In-Ga-Zn oxide (amorphous, 1:3:2 metal atomic ratio), Zn atom (bonded to 4 O; 3.32 Å from the defect) at interstitial H (charge -1; as H on metal; nearest metals Zn at 1.7 Å, In at 1.8 Å, Ga at 2.8 Å, In at 3.2 Å and Zn at 3.2 Å) | LAK on r2SCAN geometries (remark: such values missed their lab check; a learned potential made the glass; the structure isn't a minimum in HSE06; usually not the lowest form at this charge; the sign means little, as η is near 1) | QCC C_Q for Zn-67 24.4 MHz